Computed values

Compound  Space group  System  Method  Theoretical smallest direct gap [eV]
ScInO3  R32  +3% biaxial strain in the (0001) plane  DFT-HSE06  4.218